Compound & Space group & Functional & Remark & Highest zone-center phonon [cm-1] \\
\hline
Bi2PbSnO6 & R-3 & SevenNet-l3i5 (machine-learned potential) & without LO-TO splitting & 542 \\